According to HISS, O vacancy near the amorphous ZrO2/amorphous SiO2 interface (0.6 Å into the amorphous ZrO2 from interface 2, at a site bonded to 1 Si + 2 Zr) (remark: one site in one model; shallow levels aren't counted; the defect moves or rebonds away from this site; includes a wider rearrangement of the stack; a lower structure may be missing) has an equilibrium trap charge state with EF at Ev of a-ZrO2 of 2 e and a stable charge state with the Fermi level at the conduction band minimum of a-ZrO2 of -2 e. According to RPBE + transition-state theory with r2SCAN vibrations, the Mo vacancy on Mo/Si-terminated C11b MoSi2(110) (ideal cut) (remark: the same calculation in r2SCAN missed its lab check on pure metals' adatoms; a lower path may exist; uses lower magnetic states in which it wasn't relaxed; this ideal face wouldn't be stable in equilibrium) has a log10 of the single-defect diffusivity in the [-110] direction in cm² s⁻¹ at 300 °C of -20.3. At the RPBE//r2SCAN+rVV10 level, Cl adsorbed on clean Pd(111), coverage 3.8 nm⁻² (0.79 nm² cell) (remark: its electronic state is in doubt; r2SCAN+rVV10 missed its lab check on level shifts; r2SCAN+rVV10's magnetism here may be an artefact) shows a work function (WF) of 5.33 eV and a work function change relative to the unmodified surface of 0.30 eV. At the r²SCAN level, oxygen interstitial at the I2 intrinsic stacking fault on the (0001) plane in Hf (space group P63/mmc) (remark: not checked against measurements) shows a segregation energy at the lowest-energy site in the fault (negative = bound) of -0.032 eV. At the PW6B95-D3(BJ)//ωB97X-D3(BJ) level, the gas-phase reaction MoO2I2 + (CH3)2NNH2 → MoO2(CH3N(CH3)NH)I + HI (remark: the same calculation in ωB97M-V missed its lab check on activation energies) shows an enthalpy of activation at 298 K (singlet pathway, from separated reactants) of 8.6 kJ mol⁻¹. According to RPBE ΔSCF on r2SCAN+rVV10 geometries, a surface Ni atom (bonded to 4 Si, and to Cl of the adsorbate; 0.1 Å above the adsorbate-free surface's top heavy atom; one of 2 alike) beside intact adsorbed PCl3 on clean (010)-oriented NiSi surface (Pnma convention, b shorter than a and c) (coverage 0.89 per nm²) (remark: its lab check passed, but had no case like this; the thin slab distorts; the surface is metastable, as it has a lower form; its calibration, in a metal, may not carry over; at best metastable, as a reacted form is lower) has a binding energy of the Ni 2p3/2 photoemission line (zero at the Fermi level, calibrated using one measured line) of 852.91 eV. According to harmonic transition-state theory on rev-vdW-DF2, the dissociation of adsorbed RuO3 into adsorbed RuO2 and O on Si-precovered Ru(0001) (15.7 Si atoms per nm²) (1.02 nm² cell) (remark: this method missed its lab check on clean surfaces' barriers; the surface itself rearranges; an adsorbed state may be short-lived; the barrier may be far too high, as the path may not begin at the reactant's lowest pose; the layer is metastable; only an estimate, as no saddle converged) has a decadic logarithm of the forward rate coefficient in s⁻¹ at 200 °C of 9.5, a decadic logarithm of the forward rate coefficient in s⁻¹ at 300 °C of 10.2 and a decadic logarithm of the forward rate coefficient in s⁻¹ at 400 °C of 10.7. At the LAK on r2SCAN geometries level, a Ga atom (bonded to 4 O; 3.41 Å from the defect) at an O vacancy holding one H (charge +1; as H on metal; the missing O was bonded to 1 In and 2 Ga; nearest metals Ga at 1.8 Å, In at 2.2 Å, Ga at 2.5 Å, Ga at 3.4 Å and Ga at 3.8 Å) in amorphous In-Ga-Zn oxide (In:Ga:Zn = 2:3:1) (remark: such values missed their lab check; a learned potential made the glass) shows a ⁷¹Ga C_Q of 7.7 MHz. At the r2SCAN+rVV10 level, a shorted capacitor of tetragonal (P4mm) PbTiO3 (001) on SrO-ended SrRuO3(001) and under Ag(001) (17 cation planes thick, ending in TiO2, cubic perovskite SrRuO3 and fcc Ag strained to fit the film, abrupt single-domain model, polarized away from the top interface, reached by spontaneous reversal from the opposite polarity) (remark: not checked against measurements; the top electrode is strained by up to 5.0%; sensitive to the k-mesh; carriers spilled into the film in r2SCAN+rVV10, so barriers and fields reflect a pinned band edge, not the interface) shows an out-of-plane electric field Ez inside the film (negative if antiparallel to P) of -3.7 MV/cm. According to r²SCAN, a Zn atom (bonded to 4 O and 1 H; to 4 O without the defect; 2.06 Å from the defect) at interstitial H (charge -1; as H on metal; nearest metals Zn at 1.9 Å, In at 2.0 Å, Zn at 2.1 Å, Zn at 2.8 Å and In at 3.3 Å) in amorphous InZnO_x (In/Zn = 2/1) (remark: not checked against measurements; a learned potential made the glass; usually not the lowest form at this charge; without the cell's charged background, about 0.2 eV higher per unit of positive charge; with the core hole its sign may differ) has an initial-state zinc 1s core-electron binding energy minus its mean value in the film without defects of -0.15 eV and an initial-state Zn 1s core-level binding energy shift relative to the same atom in the defect-free structure of -0.23 eV. At the r2SCAN+rVV10 level, a free-standing slab model of the anatase (I41/amd) TiO2 (110) surface containing 12 cation layers (with 1 HF taken up on each face per 25 Å² cell) (remark: not checked against measurements) shows a Δd_1,2/d_bulk (cation layers counted from the surface, average of both surfaces) of -10.9 %, a Δd_2,3/d_bulk (cation layers counted from the surface, average of both surfaces) of 6.0 %, a Δd_3,4/d_bulk (cation layers counted from the surface, average of both surfaces) of -4.3 %, a Δd_4,5/d_bulk (cation layers counted from the surface, average of both surfaces) of 3.3 %, a Δd_5,6/d_bulk (cation layers counted from the surface, average of both surfaces) of -2.9 % and a Δd_6,7/d_bulk (cation layers counted from the surface, average of both surfaces) of 2.7 %. At the rev-vdW-DF2 level, an ordered monolayer of the carboxylic acid C12H24O3 (R-COOH → RCOO* + H*, R = 11-hydroxyundecyl, H* on a surface anion) on clean monoclinic HfO2(001) (3.79 molecules per nm², 1 per cell) (remark: this kind of calculation missed its lab check; such changes were mostly too negative; the surface may rebuild to a lower form; includes a rearrangement of the surface) shows a vacuum level shift ΔE_vac on coating, excluding band bending of -1.83 eV.